{"compound": "C2H6 on Ru(0001) with one hcp-hollow O per four surface Ru atoms in a (2×2) arrangement", "system": "adsorbed without dissociation, 0.99/nm²", "method": "rev-vdW-DF2", "remark": "not checked against measurements", "adsorption energy (negative if bound) [eV]": -0.41}
{"compound": "CF4 on α-cristobalite SiO2(101) with 2.4 trimethylsiloxy and 2.4 OH groups per nm²", "system": "adsorbed without dissociation, 0.61/nm²", "method": "ωB97M-V//r2SCAN+rVV10", "remark": "not checked against measurements; one of several forms of this termination", "adsorption energy (negative if bound) [eV]": -0.29}
{"compound": "SiF2 adsorbed on bare α-Al2O3(0001)", "system": "coverage 0.73 per nm², intact", "method": "r2SCAN+rVV10", "remark": "not checked against measurements; partly dissociated, with a bond stretched by over 18%; at best metastable, as a reacted form is lower in r2SCAN+rVV10", "adsorption energy (negative if bound) [eV]": -2.10}
{"compound": "atomic Cl adsorbed on amorphous HfO2 with 6.7 OH per nm²", "system": "coverage 0.84 per nm²", "method": "rev-vdW-DF2//r2SCAN+rVV10", "remark": "not checked against measurements; one small patch, and a learned potential made the glass", "adsorption energy (negative if bound) [eV]": -1.48, "adsorption energy per half Cl2 molecule consumed, free Cl2 as reference [eV]": -0.06}
{"compound": "acetic acid adsorbed on Si(100)-(2×1), with one NH2 and one H on each dimer, and every NH2 on the same side of the row", "system": "adsorbed without dissociation, 0.85/nm²", "method": "r2SCAN+rVV10", "remark": "not checked against measurements; at best metastable, as a reacted form is lower in r2SCAN+rVV10", "adsorption energy (negative if bound) [eV]": -0.75}